Calculated properties

At the B2GP-PLYP-D3(BJ)//ωB97X-D3(BJ) level, gaseous GaMe2(iPr) (name: isopropyldimethylgallium) (remark: not checked against measurements) shows an adiabatic IE of 7.69 eV. At the ωB97M-V//ωB97X-D3(BJ) level, gaseous GaH(NiPr2) (name: (diisopropylamido)hydridogallium) (remark: not checked against measurements) shows an adiabatic IE of 5.84 eV. According to ωB97M-V//ωB97X-D3(BJ), gaseous Hf(vinyl)Cl2 (name: dichloro(vinyl)hafnium) (remark: not checked against measurements) has an adiabatic IE of 6.92 eV. At the CCSD(T)//ωB97X-D3(BJ) level, gaseous AsHCl2 (name: dichloroarsine) (remark: not checked against measurements) shows an adiabatic IE of 10.03 eV, an electron affinity (adiabatic) of 1.68 eV and an anion VDE of 3.78 eV. According to CCSD(T)//ωB97X-D3(BJ), gaseous SO2 (name: sulfur dioxide) (remark: not checked against measurements) has an adiabatic IE of 12.31 eV, an EA_v of 0.71 eV and an anion VDE of 1.33 eV. At the PBE0-D3(BJ)//ωB97X-D3(BJ) level, gaseous IrFCl3 (name: trichlorofluoroiridium) (remark: not checked against measurements) shows an adiabatic IE of 9.96 eV, an EA_v of 4.16 eV, an electron affinity (adiabatic) of 4.30 eV and an anion VDE of 4.47 eV. At the B2GP-PLYP-D3(BJ)//ωB97X-D3(BJ) level, gaseous SF (name: sulfur monofluoride) shows an adiabatic IE of 10.06 eV and an electron affinity (adiabatic) of 2.16 eV. According to CCSD(T)//ωB97X-D3(BJ), gaseous CF3CO (name: trifluoroacetyl radical) has an adiabatic IE of 8.55 eV and an electron affinity (adiabatic) of 1.57 eV. According to r2SCAN-D4//ωB97X-D3(BJ), gaseous AsF2Cl (name: chlorodifluoroarsine) (remark: not checked against measurements) has an adiabatic IE of 11.28 eV, an electron affinity (adiabatic) of 1.29 eV and an anion VDE of 3.35 eV. At the B2GP-PLYP-D3(BJ)//ωB97X-D3(BJ) level, gaseous AlMe(NH2)2 (name: diamido(methyl)aluminium) (remark: not checked against measurements) shows an adiabatic IE of 8.94 eV. At the ωB97M-V//ωB97X-D3(BJ) level, gaseous GeCl2(OPh) (name: dichloro(phenoxo)germanium) (remark: not checked against measurements) shows an adiabatic IE of 7.99 eV. According to ωB97M-V//ωB97X-D3(BJ), gaseous Al(SiMe3)Cl (name: chloro(trimethylsilyl)aluminium) (remark: not checked against measurements; unsure, as CCSD(T) disagrees) has an adiabatic ionisation energy to the rearranged cation of 5.63 eV. According to PBE0-D3(BJ)//ωB97X-D3(BJ), gaseous RhOBr (name: bromooxorhodium) (remark: not checked against measurements; a ground state's spin is unsure) has an adiabatic IE of 9.65 eV. At the ωB97M-V//ωB97X-D3(BJ) level, gaseous SeMe(CF3) (name: methyl(trifluoromethyl)selenium) (remark: not checked against measurements) shows an adiabatic IE of 9.22 eV, an adiabatic electron affinity (AEA) with the anion as a loose complex of fragments of 0.20 eV and a VDE (anion optimizes to a loose complex of fragments) of 3.16 eV. According to CCSD(T)//ωB97X-D3(BJ), gaseous AlCl3(PH3) (name: trichloro(phosphine)aluminium) (remark: not checked against measurements; DFT may falsely share the charge between the ion's pieces) has an adiabatic ionisation energy (cation relaxes to weakly associated fragments) of 10.03 eV. At the r2SCAN-D4//ωB97X-D3(BJ) level, gaseous HMe-amd (name: N,N'-dimethylacetamidine) shows an adiabatic IE of 7.59 eV. At the ωB97M-V//ωB97X-D3(BJ) level, gaseous GaHBr2 (name: dibromohydridogallium) (remark: not checked against measurements) shows an adiabatic IE of 10.13 eV, an EA_v of 0.21 eV, an electron affinity (adiabatic) of 1.41 eV and an anion VDE of 2.57 eV. According to PBE0-D3(BJ)//ωB97X-D3(BJ), gaseous AsClBr2 (name: dibromochloroarsine) (remark: not checked against measurements) has an adiabatic IE of 9.81 eV, an EA_v of 0.60 eV, an electron affinity (adiabatic) of 2.01 eV and an anion VDE of 3.83 eV. According to ωB97M-V//ωB97X-D3(BJ), gaseous Pt(CO)(NCMe) (name: (acetonitrile)(carbonyl)platinum) (remark: not checked against measurements) has an adiabatic IE of 7.50 eV. According to r2SCAN-D4//ωB97X-D3(BJ), gaseous MeOH (name: methanol) has an adiabatic IE of 10.38 eV. According to r2SCAN-D4//ωB97X-D3(BJ), gaseous Co(CO)(NO)(PH3) (name: carbonyl(nitrosyl)(phosphine)cobalt) (remark: not checked against measurements) has an adiabatic IE of 7.26 eV, an EA_v of 0.98 eV and an electron affinity (adiabatic) of 1.39 eV. At the PBE0-D3(BJ)//ωB97X-D3(BJ) level, gaseous Ga(CF3)3 (name: tris(trifluoromethyl)gallium) (remark: not checked against measurements) shows an adiabatic IE of 10.13 eV, an EA_v of 1.44 eV, an electron affinity (adiabatic) of 2.22 eV and an anion VDE of 3.37 eV. According to B2GP-PLYP-D3(BJ)//ωB97X-D3(BJ), gaseous IO (name: iodine monoxide) has an adiabatic IE of 9.53 eV. At the ωB97M-V//ωB97X-D3(BJ) level, gaseous SnCl2(NiPr2) (name: dichloro(diisopropylamido)tin) (remark: not checked against measurements) shows an adiabatic ionisation energy (cation relaxes to weakly associated fragments) of 5.62 eV.